Task: estimate the r2SCAN+rVV10 result for HfO2 in the tetragonal P42/nmc phase with 6.25% silicon and 6.25% cerium substitution on the cation sublattice (fully relaxed, single Hf28Si2Ce2O64 SQS) (remark: the tetragonal cell is distorted, and is tetragonal only on average).
Answer: mass density 9.830 g cm⁻³

Task: estimate the a collision-limit estimate on CCSD(T)//PBE0-D3(BJ) result for the gas-phase reaction RhCp(CO)2 → Rh(CO)2 + Cp (remark: not checked against measurements).
Answer: upper bound on log10(k∞/s⁻¹) at 200 °C -23.1, upper bound on log10(k∞/s⁻¹) at 300 °C -15.5 and upper bound on log10(k∞/s⁻¹) at 400 °C -10.1

Task: estimate the rev-vdW-DF2 result for the reaction SiIOC(CH3)(CHC(CH3)(O))* → SiOC(CH3)(CHC(CH3)(O))* + I* on Si-terminated IrSi(011) (axes b < a < c) (remark: this method missed its lab check).
Answer: forward barrier Ea,fwd, referenced to the adsorbed reactant 0.73 eV

Task: estimate the RPBE + dilute-defect thermodynamics result for Re on Al's site in Al6Re (space group Cmcm) (the 8g Al site) (remark: not checked against measurements).
Answer: low-T effective defect formation energy, E_f^eff, for the on-stoichiometry crystal 2.84 eV